First-principles data

Compound & System & Method & Remark & Log10 of the uptake rate on Mo(110) over that on Si3N4 (250 °C) & Log10 of the uptake rate on Mo(110) over that on Si3N4 (400 °C) & Log10 of the uptake rate on Mo(110) over that on Si3N4 (550 °C) \\
\hline
bare Mo(110) versus amorphous Si3N4 with 4.3 NH2 and 4.3 NH per nm² & initial uptake of MoOF4 after the inhibitor (dimethylamino)trimethylsilane (100 Pa; a full layer wherever it stays), precursor at 10 Pa & transition-state theory on r2SCAN+rVV10 (no better than guessing on published processes) & this method missed its lab check on sticking probabilities; first steps on ideal surfaces, not a film's selectivity; one patch of a glass that a learned potential made; the slab has a lower form; this approach missed its lab check on selectivity; uptake on Mo(110) may be too high & 0.0 & 0.0 & 0.1 \\